DFT results

At the DFT (LDA) level, the (001) surface of ZrInSn [Cmcm] (6.2 Å film) shows an E_vac − EF of 4.22 eV.
At the HISS level, a slab cut parallel to the (100) plane of Ag₃Au₈ (about 13 Å thick ({510} on the underlying cubic axes), with Hg for the outermost Au) shows an E_vac − EF of 4.55 eV.
At the DFT-PBEsol level, a (101̄0)-oriented Al₃Au₂IrHf₃ surface [P6̄2m] (11.6 Å film) shows an E_vac − EF of 3.78 eV.
According to DFT-r2SCAN, the (100) surface of Nb8Sn [I4/mmm] (9.8 Å film) has an E_vac − EF of 3.82 eV.
According to vdW-DF-C09, a (100) film of TiCo2Al (about 9 Å thick (on the ordered crystal's own axes), with Ga for the outermost Al) (remark: doubtful: the cells may be in different spin or electronic states, so their differences needn't come from the stated change) has an E_vac − EF of 3.95 eV.
At the DFT-PBEsol level, a (101̄0)-oriented Ni₅Pd surface [P3̄m1] (11.0 Å film) shows an E_vac − EF of 4.96 eV.
According to DFT-r2SCAN, a (001)-oriented NiHfSc surface [Pnma] (15.3 Å film) has an E_vac − EF of 3.01 eV.
According to DFT-HSE06, the (11-20) surface of Ti2PdN [R-3m] (5.9 Å film) has an E_vac − EF of 3.36 eV.
At the r2SCAN+SOC level, a (110)-oriented Pd₄Fe surface [I4/m] (4.3 Å film) shows an E_vac − EF of 4.73 eV.
At the SCAN level, a sheet of Nb2MoS6 shows an E_vac − EF of 6.25 eV.
According to DFT-PBEsol, a (101)-oriented SnIn₂Ag₂ surface [P4/mbm] (6.1 Å film) has an E_vac − EF of 4.14 eV.
According to DFT-PBEsol, a (010)-oriented PtCa₂P surface [Amm2] (8.6 Å film) has an E_vac − EF of 2.94 eV.
According to HISS, the (010) surface of Y5CS5 [C2/m] (8.1 Å film) has an E_vac − EF of 2.67 eV.
At the DFT-r2SCAN level, a (101̄1)-oriented TaTi₂ surface [P6/mmm] (6.8 Å film) (remark: doubtful: a label or description may not fit the structure that was computed) shows an E_vac − EF of 4.55 eV.
According to DFT (LDA), a (010)-oriented Bi₂Ti surface [Fddd] (5.1 Å film) has an E_vac − EF of 4.37 eV.
At the MS-PBEl level, a (100)-oriented Sn₂Mg₂Sr surface [P4/nmm] (9.5 Å film) shows an E_vac − EF of 3.38 eV.
At the MVS level, a slab cut parallel to the (100) plane of Ga₃Co₄V (about 8 Å thick ({110} on the underlying cubic axes)) (remark: doubtful) shows an E_vac − EF of 4.75 eV.
According to vdW-DF3-opt2, a (100)-oriented CoScBN surface [P4/nmm] (6.6 Å film) has an E_vac − EF of 4.32 eV.
At the DFT-r2SCAN level, a (100)-oriented Sc₄AsS₃ surface [I4/mmm] (5.2 Å film) shows an E_vac − EF of 3.19 eV.
According to DFT-r2SCAN, a (110)-oriented Al₇Ti₃ surface [C2/m] (11.2 Å film) has an E_vac − EF of 4.03 eV.
At the DFT (LDA) level, a (110)-oriented Cu₂AuRh surface [P4/mmm] (7.8 Å film) shows an E_vac − EF of 5.22 eV.
According to DFT-HSE06, a (100)-oriented PtTi₂Si₂ surface [P4/mbm] (12.4 Å film) has an E_vac − EF of 3.89 eV.
According to DFT-r2SCAN, a neutral Hf antisite on the Sn site (site 1 of 2) in a sheet of Sn₂NbHfS₈ (36-atom cell) has an E_vac − EF of 5.73 eV.
According to rev-vdW-DF2, a (110)-oriented CuAu surface [I4₁/amd] (12.0 Å film) has an E_vac − EF of 5.05 eV.